r²SCAN gives BaPt50 in I4/m (remark: the magnetic order is undecided) a maximum on-site magnetic moment of 0.29 μ_B, a μ_0M_s of 0.18 T, a Fermi-level spin polarization magnitude of 15 % and an energy of the lowest non-ferromagnetic order relative to the ferromagnetic state of 1 meV per magnetic atom.
r²SCAN predicts that In2Ti2N in No. 166 has a bulk modulus B0 of 112 GPa.
r²SCAN gives Th2PO2 in No. 164 a volume per atom of 19.1 Å³ per atom.
the study of a defect (r2SCAN, against HSE06's band edges) gives the point defect Ca_Y in IrScY2S6 in No. 14 a defect formation energy E_f (EF at midgap, most favorable chemical potentials) of 0.44 eV.
r²SCAN predicts that the (012) Sn2K6SiS9 surface in No. 62 (remark: perhaps lowered by a distortion) has an E_surf of 0.26 J/m^2.
HSE predicts that Ti2Nd2O7 in No. 227 (remark: 4f levels left out) has a calculated minimum direct band gap of 4.51 eV.
r²SCAN gives the (10-11) Rh12GaSb11Se12 surface in No. 143 a r2SCAN molecular adsorption energy of H2 of -0.75 eV.
r²SCAN predicts that Mo2TcGe3Si3 in Cmme has a volume per atom of 14.8 Å³ per atom.
HSEsol gives Sn2Th3Sr4As8 in No. 166 a ρ_calc of 6.53 g/cm3 and a decomposition energy (negative if stable) of 1 meV/atom.
r²SCAN predicts that the (10-17) GaCo3Sc2 surface in No. 166 has a vacuum work function of 3.56 eV.
DFT-LDA predicts that ZnHf2SbAs2 in No. 115 has a bulk modulus B0 of 122 GPa.
HSE gives LiY7Cu16O32 in P1 an E_form of -1.57 eV/atom.
r²SCAN predicts that Ag7V8O24 in P2 has a calculated Eg of 0.00 eV.
r2SCAN+U gives BiBaRbF6 in No. 9 a calculated minimum direct band gap of 5.70 eV.
HSE predicts that Ta5Rb3O14 in No. 189 has a calculated minimum direct band gap of 4.58 eV and a calculated band gap in the presence of spin-orbit coupling of 3.75 eV.
HSE06 with spin-orbit coupling predicts that GaCu2BTe4 in No. 121 has a calculated Eg of 0.22 eV.